Simulation summary

HSE06 on r²SCAN geometries run on P-4m2 GaAlAs2 doped with 1.4×10²¹ cm⁻³ O (6.25% of the As sites), ordered alloy, periodic array of neutral dopants, at the undoped r2SCAN lattice, site symmetry mm2, no spin-orbit coupling (remark: not checked against measurements; another form is close in energy, and other methods may prefer it) finished: energy of the zone-centre electron valley measured from the conduction-band edge, without doping = 0.049 eV, EC at 0.94 of ΓM minus E_CBM (undoped host) = 0.254 eV
r2SCAN run on Si-substituted GaAlAs2 (P-4m2, 1.56% of As atoms replaced, dopant density 3.4×10²⁰ cm⁻³), chemically ordered alloy, periodic neutral impurities, r2SCAN lattice of the undoped host, spin-orbit coupling neglected (remark: not checked against measurements) finished: energy of the zone-centre electron valley measured from the conduction-band edge, without doping = 0.074 eV, shift of the Γ-point conduction band valley relative to EC after doping = 0.007 eV, EC at 0.94 of ΓM minus E_CBM (undoped host) = 0.304 eV, Δ(E_valley − E_CBM) on doping for the conduction valley at fraction 0.94 from Γ toward M = -0.008 eV
HSE06 on r²SCAN geometries run on magnesium-doped germanium (Fd-3m) with a substitutional dopant concentration of 6.8×10²⁰ cm⁻³ (1.56 at.%), periodic neutral impurities, r2SCAN lattice of the undoped host, spin-orbit coupling neglected, conduction band minimum taken at the L point (remark: not checked against measurements) finished: energy of the zone-centre electron valley measured from the conduction-band edge, without doping = -0.042 eV, shift of the Γ-point conduction band valley relative to EC after doping = 0.008 eV, EΔ − E_CBM (undoped, valley at k = 0.81 kX) = 0.322 eV, shift in CB valley position relative to EC after doping, at 0.81 of the distance from the zone center to X = -0.010 eV
r2SCAN run on Ge (Fd-3m) doped with 0.781 at.% substitutional V (3.4×10²⁰ cm⁻³), periodic neutral impurities, r2SCAN lattice of the undoped host, spin-orbit coupling neglected, conduction band minimum taken at the L point (remark: not checked against measurements) finished: energy of the zone-centre electron valley measured from the conduction-band edge, without doping = -0.062 eV, shift of the Γ-point conduction band valley relative to EC after doping = 0.004 eV, EΔ − E_CBM (undoped, valley at k = 0.81 kX) = 0.346 eV